Computed values

compound, symmetry, functional, result
HfTi3Sb2, #26, r2SCAN, avg. Bader vol. (Hf) 17.4 Å³; avg. Bader vol. (Ti) 13.5 Å³; avg. Bader vol. (Sb) 29.5 Å³
Sr2CaLaSe4, #10, r²SCAN+rVV10, avg. Bader vol. (Sr) 19.3 Å³; avg. Bader vol. (Ca) 14.3 Å³; avg. Bader vol. (La) 23.1 Å³; avg. Bader vol. (Se) 38.0 Å³
AgPdF3, #11, r2SCAN, avg. Bader vol. (Ag) 18.1 Å³; avg. Bader vol. (Pd) 15.2 Å³; avg. Bader vol. (F) 12.4 Å³
ZnRe2O8·4H2O, #2, r²SCAN+rVV10, avg. Bader vol. (Zn) 8.6 Å³; avg. Bader vol. (Re) 11.2 Å³; avg. Bader vol. (O) 17.1 Å³; avg. Bader vol. (H) 1.8 Å³
BaTa3Se6, #193, r²SCAN+rVV10, avg. Bader vol. (Ba) 31.0 Å³; avg. Bader vol. (Ta) 14.4 Å³; avg. Bader vol. (Se) 29.8 Å³
C16H18ClN3O, #2, r²SCAN+rVV10, avg. Bader vol. (C) 9.2 Å³; avg. Bader vol. (H) 6.3 Å³; avg. Bader vol. (O) 16.8 Å³; avg. Bader vol. (N) 13.0 Å³; avg. Bader vol. (Cl) 32.0 Å³
Er-124 (Ba2ErCu4O8), -, r2SCAN, avg. Bader vol. (Ba) 22.1 Å³; avg. Bader vol. (Er) 12.1 Å³; avg. Bader vol. (Cu) 11.1 Å³; avg. Bader vol. (O) 12.4 Å³
Sr4NiSn8, Pmm2, r2SCAN, avg. Bader vol. (Sr) 21.2 Å³; avg. Bader vol. (Ni) 17.7 Å³; avg. Bader vol. (Sn) 35.2 Å³
RbScGeCl6, #149, r²SCAN+rVV10, avg. Bader vol. (Rb) 28.8 Å³; avg. Bader vol. (Sc) 9.7 Å³; avg. Bader vol. (Ge) 16.1 Å³; avg. Bader vol. (Cl) 33.6 Å³
LaRhGa6, #123, r2SCAN, avg. Bader vol. (La) 22.9 Å³; avg. Bader vol. (Rh) 20.2 Å³; avg. Bader vol. (Ga) 17.8 Å³
CaTi2O4, #59, r²SCAN+U, avg. Bader vol. (Ca) 12.7 Å³; avg. Bader vol. (Ti) 8.1 Å³; avg. Bader vol. (O) 14.7 Å³
Sr4PdPt, #141, r2SCAN, avg. Bader vol. (Sr) 24.3 Å³; avg. Bader vol. (Pd) 52.1 Å³; avg. Bader vol. (Pt) 53.6 Å³
K3Mg20In14, #221, r2SCAN, avg. Bader vol. (K) 21.2 Å³; avg. Bader vol. (Mg) 9.6 Å³; avg. Bader vol. (In) 47.6 Å³
BaPbSi3O9, #188, r2SCAN, avg. Bader vol. (Ba) 26.4 Å³; avg. Bader vol. (Pb) 13.2 Å³; avg. Bader vol. (Si) 2.8 Å³; avg. Bader vol. (O) 16.8 Å³
Ca2Ni3PtSn4, #115, r2SCAN, avg. Bader vol. (Ca) 14.4 Å³; avg. Bader vol. (Ni) 17.8 Å³; avg. Bader vol. (Pt) 25.7 Å³; avg. Bader vol. (Sn) 23.7 Å³
C14H13NO4S, #4, r²SCAN+rVV10, avg. Bader vol. (C) 10.3 Å³; avg. Bader vol. (H) 5.6 Å³; avg. Bader vol. (O) 18.1 Å³; avg. Bader vol. (N) 12.8 Å³; avg. Bader vol. (S) 5.6 Å³